Simulation summary

Task: estimate the r2SCAN result for ZrNi6Al in P4/mmm, tetragonal (at 8 GPa).
Answer: electronic DOS in a window of about ±0.2 eV centered on the Fermi energy 0.675 states/eV per atom

Task: estimate the PBEsol result for In2AlGaP2Sb2 in Cm, monoclinic (remark: doubtful: the gap is so narrow that the bands may be inverted).
Answer: directionally averaged hole effective mass (harmonic mean) 0.082 mₑ

Task: estimate the LDA result for GaPOS3 in P1, triclinic (remark: doubtful).
Answer: CBM effective mass 0.77 mₑ

Q: What does r2SCAN+SOC give for NaZrS2 in R-3m, rhombohedral?
A: The average volume per atom is 20 Å³/atom.

Task: estimate the rVV10 result for Pt3SeS5 in R3, rhombohedral.
Answer: average volume per atom 20 Å³/atom

Q: What does PBEsol give for MgSc3Ag2 in P4/mmm, tetragonal (remark: without LO-TO splitting)?
A: The highest-frequency Γ mode without LO–TO splitting is 261 cm⁻¹.

Task: estimate the WC result for CdZrO3 in Pnma, orthorhombic.
Answer: theoretical minimum vertical band gap 2.528 eV

Task: estimate the PET-MAD-S 1.6 (machine-learned potential) result for Sn5GeSi4C2 in Cm.
Answer: average volume per atom 22 Å³/atom